Calculated properties

Calculations on tetragonal AuCs5O2Se (No. 123) with DFT (PBEsol) yield an extinction coefficient at 193 nm of 0.841.
With DFT (r2SCAN), we obtain for monoclinic Hg2O8Pd2Pt (No. 12) (remark: doubtful: two programs disagree under PBEsol) an extinction coefficient at 193 nm of 1.541.
Calculations on hexagonal O3PbRh (No. 194) (in the BaRhO3 lattice) with TPSS (remark: doubtful) yield an extinction coefficient at 193 nm of 1.988.
With DFT (PBEsol), we obtain for rhombohedral ordered AlAs0.875Sb0.125 (No. 146) an extinction coefficient at 193 nm of 2.591.
Calculations on rhombohedral CaCl6Ti (No. 148) with DFT (PBEsol) yield an extinction coefficient at 193 nm of 1.246.
With DFT (PBEsol), we obtain for monoclinic AgHSe (No. 9) an extinction coefficient at 193 nm of 1.475.
With DFT (PBEsol), we obtain for cubic C4HfSi3 (No. 215) (Imm2 atomic arrangement with 50% mixed pairs) an extinction coefficient at 193 nm of 2.468, a long-wavelength refractive index (mean over directions) of 3.182 and a birefringence (extraordinary less ordinary index) of 0.000.
With DFT (r2SCAN), we obtain for fcc Au (biaxial ε_∥ = -0.75%, (111) plane) an extinction coefficient at 193 nm of 1.291.
Calculations on tetragonal Br5ClRb2Zr (No. 107) with DFT (PBEsol) yield an extinction coefficient at 193 nm of 0.686, a long-wavelength refractive index (mean over directions) of 1.887 and a birefringence (extraordinary less ordinary index) of -0.034.
Calculations on tetragonal As2Ga5N3 (No. 139) with DFT (PBEsol) (remark: doubtful) yield an extinction coefficient at 193 nm of 2.247.
Calculations on monoclinic AlLuO8Ta2 (No. 3) with DFT (PBEsol) (remark: doubtful) yield an extinction coefficient at 193 nm of 1.016.
With DFT (r2SCAN), we obtain for triclinic O6SbSrV (No. 1) (remark: doubtful: two programs disagree under PBEsol) an extinction coefficient at 193 nm of 1.089.
With DFT (PBEsol), we obtain for monoclinic Cd3HgSSe3 (No. 6) an extinction coefficient at 193 nm of 2.088.
Calculations on filled β-cristobalite-type CsN2Ta with DFT (LDA) yield an extinction coefficient at 193 nm of 0.935.
Calculations on rhombohedral Mg2S4TeZn3 (No. 160) with DFT (PBEsol) yield an extinction coefficient at 193 nm of 1.958.
Calculations on tetragonal Cl5Na2Tl (No. 107) with DFT (PBEsol) yield an extinction coefficient at 193 nm of 0.159.